Formula; Space group; Case; Functional; Result
KRbF4; Cmmm, #65; -; vdW-DF3-opt2; atomic volume 17.4 Å3/atom
GaAl7P8; P3m1, #156; -; TASK; computed minimum direct band gap 3.053 eV
Ga4NP2Bi; Pmm2, #25; -; r2SCAN; density of states within about 0.2 eV of the Fermi energy 0.201 states/eV per atom
AlB2 (aluminum diboride); P6/mmm, #191; +1.2% uniaxial deformation along [11-20]; r2SCAN; lowest zone-centre optic mode frequency (negative when imaginary) 285.9 1/cm
Ba3CaTe4; P4/mmm; -; mTASK; average electron effective mass 0.42 mₑ
BeCd2Se3; P3m1; -; MN12-SX; computed electronic band gap 1.84 eV
HfWSi2C4; P3m1, #156; -; r2SCAN; density of states within about 0.2 eV of the Fermi energy 0.301 states/eV per atom
PdPt3S8; P-3m1; -; r2SCAN+D3(BJ); formation energy -0.47 eV/atom
In5GaP5As; Pmm2, #25; -; PBEsol; atomic volume 24.9 Å3/atom
Ir5Ru; P4/mmm, #123; -; LDA (VWN); density of states within about 0.2 eV of the Fermi energy 0.944 states/eV per atom
AgGaTe2; I-42d; -1.5% uniaxial strain along [110]; r2SCAN; lowest zone-centre optic mode frequency (negative when imaginary) 30.02 1/cm
Na3PSe3S; R3m, #160; -; HSE06; computed electronic band gap 2.28 eV
LaB2C2; P4/mbm, #127; -; MS-B86bl; density of states within about 0.2 eV of the Fermi energy 0.198 states/eV per atom
V5Pt; Cmmm; -; WC; density of states within about 0.2 eV of the Fermi energy 0.744 states/eV per atom
Li2MgZnH6; R3, #146; at a pressure of 12 GPa; r2SCANh; computed electronic band gap 4.24 eV
MoPd2Au2; P-3m1, #164; -; EAM (force field); "C44 28.01 GPa; isotropic Poisson ratio (VRH) 0.403; longitudinal sound velocity v_l (polycrystalline) 3.679 km s⁻¹; transverse sound velocity v_t of the polycrystalline aggregate 1.481 km s⁻¹; Debye temperature (elastic) 197.2 K"